Computed values

compound & system & theory & remark & result \\
\hline
amorphous HfO2 with 6.7 OH per nm², after replacing 1.7 OH per nm² by Br & 1.20 nm² cell & r2SCAN+rVV10 & a rebuilt layer, which a real surface needn't reach; from a provisional projection; one patch of a glass that a learned potential made & ⟨ICOHP⟩ of intact Hf–O back bonds, before modification, surface Hf sites taking up 1 added Br -4.64 eV; mean ICOHP of the intact Hf–O back bonds after modification, for surface Hf bonded to 1 added Br -4.51 eV \\
restructured surface of fluorine-containing amorphous SiO$_{2}$ following exchange of 1.4 oxygen atoms per nm² for 2 F apiece & 1.45 nm² cell & r2SCAN+rVV10 & from a provisional projection; one patch of a glass that a learned potential made & ⟨ICOHP⟩ of intact Si–O back bonds, before modification, surface Si sites taking up 1 added F -8.99 eV; mean ICOHP of the intact Si–O back bonds after modification, for surface Si bonded to 1 added F -9.15 eV \\
initially bare amorphous InGaZnO4, after replacing 7.7 O per nm² by 2 F each & 1.16 nm² cell & r2SCAN+rVV10 & a rebuilt layer, which a real surface needn't reach; from a provisional projection; one patch of a glass that a learned potential made & ⟨ICOHP⟩ of intact In–O back bonds, before modification, surface In sites taking up 1 added F -4.25 eV; mean ICOHP of the intact In–O back bonds after modification, for surface In bonded to 1 added F -4.51 eV \\